amorphous InGaZnO4, O atom (neighbours Zn at 1.94 Å (which has 4 O), Zn at 1.97 Å (4 O), In at 2.16 Å (4 O), In at 2.16 Å (5 O); 2.74 Å from the defect) at an O vacancy holding two H (charge 0; as two H on metals; the missing O was bonded to 1 In, 1 Ga and 1 Zn; nearest metals Ga at 1.9 Å, Zn at 2.3 Å, In at 2.5 Å, Ga at 2.8 Å and Ga at 3.1 Å) by r2SCAN (remark: such values missed their lab check; a learned potential made the glass; includes a lasting rearrangement of the glass) → nuclear quadrupole coupling constant C_Q of ¹⁷O 1.75 MHz, quadrupole asymmetry parameter η 0.66